{"formula": "monoclinic In4N3F3", "sg": "C2", "xc": "LDA", "remark": "doubtful: it includes the strain energy of another functional's geometry", "E_f [eV per atom]": -1.10}
{"formula": "PtCoSi2", "sg": "P4/mmm", "xc": "optB88-vdW", "remark": "doubtful: it includes the strain energy of another functional's geometry", "E_f [eV per atom]": -0.11}
{"formula": "ReWNbS6", "case": "sheet", "xc": "r2SCAN", "remark": "doubtful: it includes the strain energy of another functional's geometry", "E_f [eV per atom]": -0.95}
{"formula": "ScB2N3", "sg": "R32", "xc": "rVV10", "E_f [eV per atom]": -0.92}
{"formula": "hexagonal ordered GaTe0.5Se0.5", "sg": "P-6m2", "case": "P-6m2 site ordering, fraction of unlike pairs = 35%", "xc": "PBEsol+D3", "remark": "doubtful: it includes the strain energy of another functional's geometry", "E_f [eV per atom]": -0.42}
{"formula": "orthorhombic VInCsO4", "sg": "Imm2", "xc": "PBE+U", "E_f [eV per atom]": -2.14}
{"formula": "C49 HfSi2", "xc": "MACE-MPA-0 (machine-learned potential)", "E_f [eV per atom]": -0.59}
{"formula": "tetragonal Si3CGe2", "sg": "I-4m2", "xc": "optB88-vdW", "remark": "doubtful: it includes the strain energy of another functional's geometry", "E_f [eV per atom]": 0.28}
{"formula": "monoclinic NiCo4Si10", "sg": "C2/m", "xc": "PBE", "E_f [eV per atom]": -0.47}
{"formula": "cubic Al12CoHo4", "sg": "Im-3m", "xc": "PBE", "E_f [eV per atom]": -0.47}
{"formula": "hexagonal SnTa3Te6", "sg": "P63/mcm", "xc": "PBEsol", "E_f [eV per atom]": -0.30}
{"formula": "orthorhombic Sn2Ag3Au3", "sg": "Amm2", "xc": "vdW-DF-cx", "remark": "doubtful: it includes the strain energy of another functional's geometry", "E_f [eV per atom]": -0.06}
{"formula": "trigonal HfSi7C8", "sg": "P3m1", "xc": "MACE-MPA-0 (machine-learned potential)", "E_f [eV per atom]": -0.17}
{"formula": "trigonal HgGe2SnTe5", "sg": "P3m1", "xc": "rev-vdW-DF2", "E_f [eV per atom]": -0.08}
{"formula": "W2Mo2Te5SSe2", "sg": "Cm", "xc": "SCAN", "remark": "doubtful: it includes the strain energy of another functional's geometry", "E_f [eV per atom]": -0.32}
{"formula": "SnGe2Te3", "sg": "C2/m", "xc": "r2SCAN", "remark": "doubtful: it includes the strain energy of another functional's geometry", "E_f [eV per atom]": -0.08}